Computed values

Task: estimate the r²SCAN on r²SCAN+rVV10 geometries result for a free-standing (001) film of 6 cation layers cut from monoclinic (P21/c) HfO2 (2×1 cell, bare, doped with 2 Nd for Hf and 1 O vacancy per 53 Å² cell, dopants in the middle layers) (remark: not checked against measurements; the doped film is only metastable).
Answer: solution energy (taking up hexagonal Nd2O3 and giving off monoclinic HfO2) 0.915 eV per Nd and magnitude of the change on doping in the vacuum-level step 0.59 eV